According to r²SCAN+rVV10, monoclinic NaHTe [P2_1/m, monoclinic] has an energy of formation of -0.48 eV/atom.
At the r2SCAN meta-GGA level, BeAlRhSe4 [Imma] shows a volume of 19.1 Å³/atom.
At the r²SCAN+U level, a (11-4)-oriented surface of monoclinic AlFeMn4K2O12 [C2/m, monoclinic] (remark: may be polar) shows a surface energy of 1.13 J/m2.
At the r²SCAN+D4 level, a (102)-oriented surface of triclinic BF12SOClC2 [P1, triclinic] shows a surface energy of 0.07 J/m2.
According to full matrix elements in PBEsol, on HSE06's bands, trigonal Sn3AgPt2Th2Tm [P3m1, trigonal] (carriers: holes) has a hole mobility from full matrix elements of 400 cm²/(V s).
At the r2SCAN meta-GGA level, tetragonal Tl2ZnCdLa2Sr2 [P-4m2, tetragonal] shows a shear modulus of 23 GPa and a Young's modulus of 59 GPa.
According to r2SCAN meta-GGA, monoclinic Ag5YBa2S6 [C2/m, monoclinic] has a lattice thermal conductivity in its best direction at 300 K by the Boltzmann equation in r2SCAN of 0.79 W/(m K), a mean lattice thermal conductivity with one isotope of each element at 300 K by the Boltzmann equation in r2SCAN of 0.63 W/(m K), a share of the heat-carrying phonons' scattering that is by four-phonon collisions at 300 K by the Boltzmann equation in r2SCAN of 20.1 %, a free path beyond which half of the heat is carried at 300 K by the Boltzmann equation in r2SCAN of 4.8 nm, a lattice thermal conductivity along a at 300 K by the Boltzmann equation in r2SCAN of 0.56 W/(m K) and a lattice thermal conductivity along b at 300 K by the Boltzmann equation in r2SCAN of 0.79 W/(m K).
According to r²SCAN+rVV10, a (012)-oriented surface of triclinic ReSeS [P-1, triclinic] has a surface energy of 0.68 J/m2.